Calculated properties

## orthorhombic NaSrSb in Pnma, no. 62
r²SCAN results
net magnetization: 0.0 μB per atom

## monoclinic MnFeSi$_{2}$ (20$\bar{1}$) in P2$_{1}$, no. 4
r²SCAN results
E$_{vac}$ − E$_{F}$: 4.7 eV

## Ag8Zn3Sc4TiF28 in Pm
r²SCAN results
net magnetization: 0.0 μB per atom

## holmium pyrogermanate pyrochlore
r²SCAN results
crystallographic density D$_{x}$: 8.09 g cm⁻³
E$_{compound}$ − E$_{competing}$ phases: -51 meV atom⁻¹

## KLaSi(CN2)4 in P21212
HSE06 results
calculated band gap E$_{g}$: 5.3 eV

## Mg4CdTe5 in P3m1, (01-11) surface
r2SCAN+rVV10 results
remark: perhaps lowered by a distortion
specific surface energy: 0.5 J/m^2

## rhombohedral tin sesquioxide in R$\bar{3}$, no. 148
optB86b-vdW results
volume per atom: 17 A^3/atom

## hexagonal Pr$_{2}$Zn$_{2}$I in P$\bar{6}$m2, no. 187
r²SCAN results
remark: 4f moments left out
largest atom-resolved magnetic moment: 0.15 μ_B
J$_{s}$: 0.00 T
abs((N_↑ − N_↓)/(N_↑ + N_↓)) at E$_{F}$: 0.00 %
magnetic energy difference ΔE = E$_{other}$ − E$_{FM}$ (lowest-energy other order): -9 meV per magnetic atom

## Mg2In2Te5 in C2, no spin
r2SCAN+rVV10 results
volume per atom: 35 A^3/atom

## monoclinic PrAsO$_{3}$ in P2$_{1}$/m, no. 11
r²SCAN results
formation enthalpy: -2.6 eV/atom

## orthorhombic Tm$_{3}$Pd$_{4}$Ge$_{4}$ in Immm, no. 71
r²SCAN results
modulus of elasticity in shear: 65 GPa
tensile modulus: 167 GPa

## antifluorite sodium sulphide
r2SCAN+rVV10 results
crystallographic density D$_{x}$: 1.90 g cm⁻³
E$_{compound}$ − E$_{competing}$ phases: -598 meV atom⁻¹
cohesive energy per atom: 3.05 eV/atom
experiment: density 1.856 g/cm³ (C1), cohesive energy 207.4 kcal/mol (antifluorite)